Q: What does r2SCAN shifted to the HSE06 gap give for CsZn2HP2O8 in Cmce, no. 64?
A: The refractive index in the long-wavelength limit is 1.58, the high-frequency dielectric constant is 2.49, the index of refraction at 589 nm is 1.59, the optical anisotropy Δn in the long-wavelength limit is 0.007, the birefringence at a wavelength of 589 nm is 0.008 and the V_d is 73.

Q: What does r2SCAN shifted to the HSE06 gap give for Ca2PbNpO6 in R3, no. 146?
A: The refractive index in the long-wavelength limit is 2.17, the high-frequency dielectric constant is 4.73, the index of refraction at 589 nm is 2.28, the optical anisotropy Δn in the long-wavelength limit is 0.014, the birefringence at a wavelength of 589 nm is 0.007 and the V_d is 12.

Task: estimate the r2SCAN shifted to the HSE06 gap result for YAlIrO6 in P-31c, no. 163.
Answer: refractive index in the long-wavelength limit 2.48, high-frequency dielectric constant 6.14, index of refraction at 589 nm 3.26, optical anisotropy Δn in the long-wavelength limit 0.220, birefringence at a wavelength of 589 nm 0.686 and optical absorption edge at 1 μm⁻¹ (direct transitions only) 2.05 eV

Q: What does r2SCAN+U shifted to the HSE06 gap give for Mn2VO4 in Cm?
A: The refractive index in the long-wavelength limit is 2.87, the high-frequency dielectric constant is 8.26, the index of refraction at 589 nm is 2.24, the optical anisotropy Δn in the long-wavelength limit is 0.491, the birefringence at a wavelength of 589 nm is 0.568 and the optical absorption edge at 1 μm⁻¹ (direct transitions only) is 1.19 eV.

Q: What does r2SCAN shifted to the HSE06 gap give for Rb2NaAsF6 in Fm-3m, no. 225?
A: The refractive index in the long-wavelength limit is 1.57, the high-frequency dielectric constant is 2.47, the index of refraction at 589 nm is 1.59, the V_d is 41, the optical absorption edge at 1 μm⁻¹ (direct transitions only) is 6.08 eV and the calculated absorption onset relative to the band gap is 0.10 eV.

Q: What does r2SCAN shifted to the HSE06 gap give for TlFe2Se2 in Cmcm, no. 63?
A: The refractive index in the long-wavelength limit is 3.49, the high-frequency dielectric constant is 12.2, the index of refraction at 589 nm is 3.82, the optical anisotropy Δn in the long-wavelength limit is 0.684, the birefringence at a wavelength of 589 nm is 1.245 and the optical absorption edge at 1 μm⁻¹ (direct transitions only) is 1.04 eV.

Q: What does r2SCAN shifted to the HSE06 gap give for SrAl2As2O7 in R32, no. 155?
A: The refractive index in the long-wavelength limit is 1.72, the high-frequency dielectric constant is 2.96, the index of refraction at 589 nm is 1.75, the optical anisotropy Δn in the long-wavelength limit is 0.079, the birefringence at a wavelength of 589 nm is 0.087 and the V_d is 39.

Q: What does r2SCAN+U shifted to the HSE06 gap give for Mn3Cr2Nb(PO4)6 in P1, no. 1?
A: The refractive index in the long-wavelength limit is 2.03, the high-frequency dielectric constant is 4.11, the index of refraction at 589 nm is 1.55, the optical anisotropy Δn in the long-wavelength limit is 0.225, the birefringence at a wavelength of 589 nm is 0.565 and the optical absorption edge at 1 μm⁻¹ (direct transitions only) is 1.51 eV.

Q: What does r2SCAN+rVV10 shifted to the HSE06 gap give for Rb4LaCe3Se8 in R-3m, no. 166?
A: The refractive index in the long-wavelength limit is 2.06, the high-frequency dielectric constant is 4.25, the index of refraction at 589 nm is 2.13, the optical anisotropy Δn in the long-wavelength limit is 0.096, the birefringence at a wavelength of 589 nm is 0.114 and the V_d is 22.

Task: estimate the r2SCAN shifted to the HSE06 gap result for Rb3ScNb2O8 in P-3m1, no. 164.
Answer: refractive index in the long-wavelength limit 1.81, high-frequency dielectric constant 3.28, index of refraction at 589 nm 1.84, optical anisotropy Δn in the long-wavelength limit 0.050, birefringence at a wavelength of 589 nm 0.053 and V_d 39

Task: estimate the r2SCAN+rVV10 shifted to the HSE06 gap result for C4H22Cl3NdO10 in P-1, no. 2.
Answer: refractive index in the long-wavelength limit 1.60, high-frequency dielectric constant 2.55, index of refraction at 589 nm 1.61, optical anisotropy Δn in the long-wavelength limit 0.019, birefringence at a wavelength of 589 nm 0.019 and V_d 63

Task: estimate the r2SCAN+rVV10 shifted to the HSE06 gap result for Ba11Nb6S28 in P1, no. 1.
Answer: refractive index in the long-wavelength limit 2.77, high-frequency dielectric constant 7.67, index of refraction at 589 nm 3.38, optical anisotropy Δn in the long-wavelength limit 0.020, birefringence at a wavelength of 589 nm 0.143 and optical absorption edge at 1 μm⁻¹ (direct transitions only) 1.63 eV

Q: What does r2SCAN+rVV10 shifted to the HSE06 gap give for SrCaSb in I4/mmm, no. 139?
A: The refractive index in the long-wavelength limit is 3.26, the high-frequency dielectric constant is 10.6, the index of refraction at 589 nm is 2.67, the optical anisotropy Δn in the long-wavelength limit is 0.076, the birefringence at a wavelength of 589 nm is 0.883 and the optical absorption edge at 1 μm⁻¹ (direct transitions only) is 0.75 eV.

Q: What does r2SCAN+rVV10 shifted to the HSE06 gap give for C4H8Li2N8O10 in P-1, no. 2?
A: The refractive index in the long-wavelength limit is 1.78, the high-frequency dielectric constant is 3.18, the index of refraction at 589 nm is 1.84, the optical anisotropy Δn in the long-wavelength limit is 0.531, the birefringence at a wavelength of 589 nm is 0.615 and the V_d is 16.

Q: What does r2SCAN+U+rVV10 shifted to the HSE06 gap give for FeMoCl6 in P-31c, no. 163?
A: The refractive index in the long-wavelength limit is 2.12, the high-frequency dielectric constant is 4.49, the index of refraction at 589 nm is 2.04, the optical anisotropy Δn in the long-wavelength limit is 0.119, the birefringence at a wavelength of 589 nm is 0.211 and the optical absorption edge at 1 μm⁻¹ (direct transitions only) is 1.89 eV.

Task: estimate the r2SCAN+rVV10 shifted to the HSE06 gap result for Pb(AsF6)2 in P-4m2, no. 115.
Answer: refractive index in the long-wavelength limit 1.48, high-frequency dielectric constant 2.18, index of refraction at 589 nm 1.49, optical anisotropy Δn in the long-wavelength limit 0.002, birefringence at a wavelength of 589 nm 0.002 and V_d 67